Computed values

crystal  system  method  remark  ⁷¹Ga C_Q [MHz]
am-InGaZnO4  Ga atom (bonded to 5 O; 3.18 Å from the defect) at interstitial H (charge -1; as H on metal; nearest metals Ga at 1.6 Å, In at 2.5 Å, In at 2.8 Å, In at 3.1 Å and Ga at 3.2 Å)  LAK on r2SCAN geometries  such values missed their lab check; a learned potential made the glass; usually not the lowest form at this charge  -6.4